DFT results

AlH(C₂H₅)(CH₃)···Zn(C₂H₅)(CH₃) product complex formed by gas-phase ligand exchange between AlH(CH₃)₂ and Zn(C₂H₅)₂, spin multiplicity 1
functional: PW6B95-D3(BJ)//ωB97X-D3(BJ)
remark: not checked against measurements
enthalpy change from the free reactants at 298 K: -91.5 kJ/mol

intermediate formed when TaF₅ undergoes gas-phase ligand exchange with AlH₃ to yield TaHF₄ and AlH₂F, singlet state, after bond formation but before bond cleavage
functional: ωB97M-V//ωB97X-D3(BJ)
remark: not checked against measurements
enthalpy change from the free reactants at 298 K: -127.7 kJ/mol

reactant complex of the gas-phase abstraction Ru(PhEt)(chd) + OH → Ru(cyclo[C(CHCH3)CHCHCHCHCH])(chd) + H2O, doublet; PhEt: ethylbenzene, chd: 1,3-cyclohexadiene
functional: ωB97M-V//ωB97X-D3(BJ)
remark: not checked against measurements
enthalpy change from the free reactants at 298 K: -140.8 kJ/mol

reactant complex of the gas-phase reaction HfCpCl3 + Si(OH)3(Si(OH)3) → Hf(Si(OH)3)CpCl2 + SiCl(OH)3, singlet; second reactant: a molecular model of an oxygen vacancy, which is an Si-Si bond; surface modeled: silica
functional: ωB97M-V//ωB97X-D3(BJ)
remark: not checked against measurements
enthalpy change from the free reactants at 298 K: -108.0 kJ/mol

pre-reaction complex of the gas-phase ligand exchange AlCl₃ + Al(C₂H₅)₃ → Al(C₂H₅)Cl₂ + Al(C₂H₅)₂Cl, spin multiplicity 1
functional: r2SCAN-D4//ωB97X-D3(BJ)
remark: not checked against measurements
enthalpy change from the free reactants at 298 K: -55.9 kJ/mol

intermediate formed when WOCl₄ undergoes gas-phase ligand exchange with Al(CH₃)₃ to yield WO(CH₃)Cl₃ and Al(CH₃)₂Cl, singlet state, after bond formation but before bond cleavage
functional: r2SCAN-D4//ωB97X-D3(BJ)
remark: not checked against measurements
enthalpy change from the free reactants at 298 K: -41.1 kJ/mol

product complex of the gas-phase protolysis Cu(iPr-amd) + HI → CuI + HiPr-amd, singlet; HiPr-amd: N,N'-diisopropylacetamidine, iPr-amd: N,N'-diisopropylacetamidinate
functional: r2SCAN-D4//ωB97X-D3(BJ)
remark: not checked against measurements
enthalpy change from the free reactants at 298 K: -321.4 kJ/mol

intermediate formed when RhCl(CO)₂ undergoes gas-phase ligand exchange with Al(CH₃)₃ to yield Rh(CH₃)(CO)₂ and Al(CH₃)₂Cl, singlet state, after bond formation but before bond cleavage
functional: r2SCAN-D4//ωB97X-D3(BJ)
remark: not checked against measurements
enthalpy change from the free reactants at 298 K: -167.1 kJ/mol

pre-reaction complex of the gas-phase ligand exchange NbF₅ + SiH₂Cl₂ → NbHF₄ + SiHCl₂F, spin multiplicity 1
functional: PW6B95-D3(BJ)//ωB97X-D3(BJ)
remark: not checked against measurements
enthalpy change from the free reactants at 298 K: -23.9 kJ/mol

product complex of the gas-phase ligand exchange TiF4 + Al(N(CH3)2)3 → Ti(N(CH3)2)F3 + Al(N(CH3)2)2F, spin multiplicity 1
functional: PW6B95-D3(BJ)//ωB97X-D3(BJ)
remark: not checked against measurements
enthalpy change from the free reactants at 298 K: -215.9 kJ/mol

reactant complex of the gas-phase oxidative addition Rh(MeCp) + SiH2Cl2 → Rh(SiH2Cl)(MeCp)Cl, in the S = 1 spin state
functional: r2SCAN-D4//ωB97X-D3(BJ)
remark: not checked against measurements
enthalpy change from the free reactants at 298 K: -181.1 kJ/mol

reactant complex for gas-phase abstraction from SiH₃N(CH₃)₂ by atomic chlorine to give SiH₂N(CH₃)₂ and HCl, spin doublet
functional: ωB97M-V//ωB97X-D3(BJ)
remark: not checked against measurements
enthalpy change from the free reactants at 298 K: -83.5 kJ/mol

intermediate formed when SiCl₄ undergoes gas-phase ligand exchange with AlH₃ to yield SiHCl₃ and AlH₂Cl, singlet state, after bond formation but before bond cleavage
functional: PBE0-D3(BJ)//ωB97X-D3(BJ)
remark: not checked against measurements
enthalpy change from the free reactants at 298 K: -7.0 kJ/mol

CoH(CO)₃···CH₂CHCH₂SiH₂SiH₃ product complex formed by gas-phase ligand exchange between Co(CH₂CHCH₂)(CO)₃ and Si₂H₆, spin multiplicity 1
functional: PW6B95-D3(BJ)//ωB97X-D3(BJ)
remark: not checked against measurements
enthalpy change from the free reactants at 298 K: -10.5 kJ/mol

gas-phase MoO₂Br₂ + HCHO → Mo(HCOO)(OH)Br₂ addition intermediate, singlet, whose only reacting bonds are the old H-C and the new C-O
functional: PBE0-D3(BJ)//ωB97X-D3(BJ)
remark: not checked against measurements
enthalpy change from the free reactants at 298 K: -7.7 kJ/mol

reactant complex of the gas-phase protolysis MoH2Cp2 + HCl → MoH2CpCl + CpH, spin multiplicity 1
functional: PW6B95-D3(BJ)//ωB97X-D3(BJ)
remark: not checked against measurements
enthalpy change from the free reactants at 298 K: -32.6 kJ/mol